Q: What does r2SCAN+D3(BJ) give for ordered CsLiTe$_{0.75}$Se$_{0.25}$ [No. 107] (remark: doubtful: it includes the strain energy of another functional's geometry)?
A: The formation enthalpy is -1.30 eV atom⁻¹.

Task: estimate the vdW-DF-cx result for Pd$_{2}$Au$_{3}$Ni$_{3}$ [No. 21] (remark: doubtful: it includes the strain energy of another functional's geometry).
Answer: formation enthalpy 0.10 eV atom⁻¹

Task: estimate the SCAN+rVV10 result for ordered NaSn$_{0.5}$Ge$_{0.5}$Te$_{2}$ [No. 42] (remark: doubtful: it includes the strain energy of another functional's geometry).
Answer: formation enthalpy -0.39 eV atom⁻¹

Task: estimate the r2SCAN result for In2Se5 [I4/m].
Answer: formation enthalpy -0.44 eV atom⁻¹

Q: What does optB88-vdW give for ordered Pb$_{2}$HgSe$_{2}$Te$_{0.5}$S$_{0.5}$ [No. 8]?
A: The formation enthalpy is -0.33 eV atom⁻¹.

Task: estimate the r2SCAN result for ordered Ba$_{0.5}$Sr$_{0.5}$RhCoAs$_{2}$ [No. 21].
Answer: formation enthalpy -0.73 eV atom⁻¹

Q: What does r2SCAN+D3(BJ)+SOC give for Pt$_{4}$Ru$_{2}$Sc$_{5}$Zr [No. 139]?
A: The formation enthalpy is -1.08 eV atom⁻¹.

Q: What does MACE-MPA-0 (machine-learned potential) give for Hf$_{3}$SiC [No. 63]?
A: The formation enthalpy is -0.85 eV atom⁻¹.

Q: What does r2SCAN+SOC give for In$_{2}$K$_{3}$Br$_{5}$ [No. 139]?
A: The formation enthalpy is -1.57 eV atom⁻¹.

Q: What does MACE-MPA-0 (machine-learned potential) give for lead aluminate [No. 182]?
A: The formation enthalpy is -2.58 eV atom⁻¹.

Task: estimate the HSE06 result for Mg$_{2}$Sc [No. 63].
Answer: formation enthalpy 0.00 eV atom⁻¹

Q: What does PBEsol give for SrNiPtZn2 [Cmcm]?
A: The formation enthalpy is -0.40 eV atom⁻¹.